crystal & space group & theory & result \\
\hline
Y₄PNS₂ & P2/m & r²SCAN & V/N 20.0 A^3/atom \\
Ti₆ON₂ & P3̄1m & r²SCAN & resistivity × MFP, worst axis 20.7 ×10⁻¹⁶ Ω m² \\